Within GGA-PBEsol, an ordered alloy formed by replacing 1 out of every 16 Mo atoms with V in molybdenum (space group Im-3m, cubic) (Mo15V (Pm-3m), neutral cell, [100] uniaxial tension with lateral and shear stresses relaxed) is found to have a true stress at 12.5% elongation of 29.9 GPa, a true stress at 13.8% elongation of 29.4 GPa and a true stress at 15% elongation of 28.7 GPa.
Within RPBE, vanadium disilicide (space group P6_222, hexagonal) (C40-type structure, tensile axis [2-1-10], uniaxial stress state) is found to have a true stress at 1% elongation of 3.23 GPa, a true stress at 2.5% elongation of 7.62 GPa, a true stress at 5% elongation of 13.8 GPa, a true stress at 7.5% elongation of 18.7 GPa, a true stress at 10% elongation of 22.4 GPa and a true stress at 12.5% elongation of 25.1 GPa.
zinc(II) sulfide (space group P6_3mc, hexagonal) (B4 structure, tensile axis ∥ [2-1-10], uniaxial stress state) was studied in r²SCAN, where its true stress at 1% elongation equals 0.94 GPa, its true stress at 2.5% elongation equals 2.29 GPa, its true stress at 5% elongation equals 4.36 GPa, its true stress at 7.5% elongation equals 6.15 GPa, its true stress at 10% elongation equals 7.69 GPa and its true stress at 12.5% elongation equals 8.97 GPa.
Within RPBE, boron monoarsenide (space group F-43m, cubic) (stretched along [100] with all other stress components relaxed to a constant 4 GPa hydrostatic pressure, stress and strain in excess of their hydrostatic values) is found to have a true stress at 1% elongation of 2.50 GPa, a true stress at 2.5% elongation of 6.25 GPa, a true stress at 5% elongation of 12.5 GPa, a true stress at 7.5% elongation of 18.5 GPa, a true stress at 10% elongation of 24.3 GPa and a true stress at 12.5% elongation of 29.8 GPa.
trinickel aluminide (space group Pm-3m, cubic) (L1_2 structure, uniaxial tension along [100], all other stress components relaxed) was studied in GGA-PBEsol (remark: past the first instability in PBEsol), where its true stress at 27.5% elongation equals 37.4 GPa, its true stress at 30% elongation equals 38.7 GPa, its true stress at 32.5% elongation equals 39.3 GPa, its true stress at 35% elongation equals 39.7 GPa, its true stress at 37.5% elongation equals 39.4 GPa and its true stress at 40% elongation equals 38.8 GPa.
Within GGA-PBEsol, an ordered alloy with In on 1 of 16 Ru sites in Ru (space group P63/mmc) (neutral Ru15In cell of symmetry P-6m2, in tension along [0001], other stresses relaxed) is found to have a true stress at 15% elongation of 32.6 GPa and a true stress at 17.5% elongation of 31.4 GPa.
An ordered substitutional alloy with S occupying 1/8 of the P sites in indium(III) phosphide (space group F-43m, cubic) (F-43m In8P7S cell, zero net charge, [111] tensile loading, transverse and shear stresses relaxed) was studied in GGA-PBEsol, where its true stress at 13.8% elongation equals 9.58 GPa, its true stress at 15% elongation equals 9.39 GPa and its true stress at 17.5% elongation equals 8.95 GPa.
Within r²SCAN, AlMo3 (space group Pm-3n, cubic) (Cr3Si prototype, [100] tensile loading, all other stresses zero) is found to have a true stress at 15% elongation of 36.1 GPa and a true stress at 17.5% elongation of 38.3 GPa.
Within r²SCAN, table salt (space group Fm-3m, cubic) (under [110] uniaxial tensile stress) (remark: past the first instability in r2SCAN) is found to have a true stress at 22.5% elongation of 5.37 GPa, a true stress at 25% elongation of 5.59 GPa, a true stress at 25.6% elongation of 5.63 GPa, a true stress at 26.2% elongation of 5.66 GPa, a true stress at 27.5% elongation of 5.70 GPa and a true stress at 28.1% elongation of 5.72 GPa.
barium titanium oxide (space group P4mm, tetragonal) (tetragonal perovskite phase, stretched along [111] under uniaxial stress) was studied in r²SCAN (remark: in r2SCAN the structure is unstable, or nearly so, even before it's strained; the structure may change to another form before the highest stress), where its true stress at 8.4% elongation equals 11.8 GPa, its true stress at 8.8% elongation equals 11.9 GPa, its true stress at 10% elongation equals 12.4 GPa, its true stress at 11.2% elongation equals 12.6 GPa, its true stress at 11.9% elongation equals 12.8 GPa and its true stress at 12.5% elongation equals 12.7 GPa.
CoAl (space group Pm-3m) (in tension along [100], other stresses relaxed) was studied in GGA-PBEsol (remark: past the first instability in r2SCAN), where its true stress at 42.5% elongation equals 38.2 GPa, its true stress at 45% elongation equals 40.2 GPa, its true stress at 47.5% elongation equals 41.9 GPa, its true stress at 50% elongation equals 43.4 GPa, its true stress at 52.5% elongation equals 44.5 GPa and its true stress at 55% elongation equals 45.3 GPa.
Within r²SCAN, titanium monoaluminide (space group P4/mmm, tetragonal) (L1₀, constant hydrostatic pressure of −2 GPa, tensile loading along [001], remaining stress components relaxed, stress and strain relative to the hydrostatically stretched reference) is found to have a true stress at 1% elongation of 1.29 GPa and a true stress at 2.5% elongation of 3.21 GPa.